DFT results

r2SCAN+rVV10 run on CsCd4Sb3 [P4/mmm] finished: magnetic moment = 0.00 μB/atom